DFT results

Formula  Symmetry  Method  Total magnetic moment per atom [μB/atom]
La₃Ni₂Si₃  No. 63  r2SCAN  0.00
LaCO  C2/m  HSE06  0.00
ordered Zr₀.₅Ti₀.₅Te₂  No. 10  r2SCAN+rVV10  0.00
Pd₅Te₇  No. 12  r2SCAN+rVV10  0.00